Crystal	Symmetry	measured	Theory	Result
Na₃Sc₂InSe₆	C2/m	-	r2SCAN with spin–orbit coupling	r²SCAN energy gap with spin-orbit interaction 1.38 eV
La2MgPt3Ge4	P-4m2	-	r²SCAN	La-5d N(EF) per eV per La atom 0.48; La-4f N(EF) per eV per La atom 0.10; Pt-5d N(EF) per eV per Pt atom 0.26; Ge-4s N(EF) per eV per Ge atom 0.072; Ge-4p N(EF) per eV per Ge atom 0.33
CsKPbBr₄	I4mm	-	r2SCAN+rVV10	formation energy from the elements -1.54 eV per atom
In3Te	I4/mmm	-	r2SCAN+rVV10	In-5s N(EF) per eV per In atom 0.086; In-5p N(EF) per eV per In atom 0.25; Te-5s N(EF) per eV per Te atom 0.038; Te-5p N(EF) per eV per Te atom 0.19
YAu₇Ga₅	Imm2	-	r²SCAN	intensity reflection coefficient at 450 nm 67 %; intensity reflection coefficient at 550 nm 72 %; intensity reflection coefficient at 633 nm 75 %; intensity reflection coefficient at 650 nm 75 %
FePtSe₄	C2/m	-	r2SCAN+rVV10	electronic DOS at the Fermi energy 0.34 per eV per atom
C₁₀H₈N₆	P2₁	-	r2SCAN+rVV10 shifted to the HSE06 gap	long-wavelength limit of the optical refractive index n∞ 1.86; high-frequency dielectric constant ε∞ 3.47; RI at 589 nm 1.93; long-wavelength birefringence 0.421; birefringence at 589 nm 0.482; V-number 18
Zr12Co6Bi	Im-3	-	r²SCAN	total magnetic moment per atom 0.00 Bohr magnetons per atom
Pd₅Au₆Sn	Immm	-	r²SCAN	n(Sn 5p) per atom summed over filled states 2.6; DOS-weighted average of E − EF over occupied Sn 5p states -4.45 eV
Y₄ZrCo₅	P4/mmm	-	r²SCAN	volume per atom 18.8 A^3/atom
zinc monoxide	Pnma	ZnO (wurtzite, P63mc): electronic permittivity = 3.72 (low temperature); ZnO (zincite, P63mc): refractive index = 2.013 (at 589 nm), size of the birefringence = 0.016 (at 589 nm, natural crystal, 99.63% ZnO)	r2SCAN shifted to the HSE06 gap	long-wavelength limit of the optical refractive index n∞ 1.93; high-frequency dielectric constant ε∞ 3.72; RI at 589 nm 2.02; long-wavelength birefringence 0.029; birefringence at 589 nm 0.060; direct absorption edge (α = 1 μm⁻¹) 2.60 eV
Ba₂La₂Bi₂P	I4/mmm	-	r2SCAN+rVV10	Im ε_inter at ħω = 3 eV 9.6; Im ε_inter at ħω = 5 eV 5.8
CsNaAc₂O₄	Cmcm	-	r²SCAN	effective hole mass parallel to a 2.8 m_0; m*h,∥c 5.2 m_0; m*h,b 5.8 m_0
mixed-valence perovskite CsAuI₃	-	-	r2SCAN+rVV10	electron mass m* in the basal (ab) plane 0.13 m_0
CaHfTiIr₂	I-4m2	-	r²SCAN	Im ε_inter at ħω = 0.5 eV 47; Im ε_inter at ħω = 0.75 eV 28; Im ε_inter at ħω = 1 eV 19; Im ε_inter at ħω = 1.25 eV 15; Im ε_inter at ħω = 1.5 eV 15; Im ε_inter at ħω = 2 eV 15
RbZnFe₂Br₈	C2/m	-	HSE	magnitude of the largest Fe magnetic moment within atomic spheres 3.95 μB; magnitude of the largest Br magnetic moment within atomic spheres 0.16 μB